{"formula": "ZrF4 in amorphous form", "case": "reaction Zr(C2H5)2* + F* + Zn(C2H5)2(g) → Zr(C2H5)3* + ZnF(C2H5)(g) at a top Zr atom (originally bonded to 6 F), surface area of 1.39 nm² per cell", "xc": "r2SCAN+rVV10", "remark": "not checked against measurements; one site of one small amorphous model", "reaction energy of the ligand's uptake [eV]": 1.52}
{"formula": "surface site with coordination number 5 on α-AlF3(01-12)", "case": "reaction Al* + DME(g) → Al(DME)* (DME = 1,2-dimethoxyethane) at a top Al atom (originally bonded to 5 F), surface area of 1.92 nm² per cell", "xc": "rev-vdW-DF2//r2SCAN+rVV10", "remark": "not checked against measurements", "reaction energy of the ligand's uptake [eV]": -2.25}
{"formula": "surface-fluorinated monoclinic HfO2(-111) (F coverage: 18.3 atoms/nm²)", "case": "reaction Hf(HCOO)2* + F* + HCOOH(g) → Hf(HCOO)3* + HF(g) at a top Hf atom (originally bonded to 6 F; already out on the surface, 6.3 Å from its lattice site), 1.31 nm² supercell with the surface rebuilt", "xc": "HSE06-D3(BJ)//r2SCAN+rVV10", "remark": "not checked against measurements; includes a rearrangement of the surface; the surface has many rebuilt forms, and lower ones may exist; the surface is metastable, as it has a lower form", "reaction energy of the ligand's uptake [eV]": 0.03}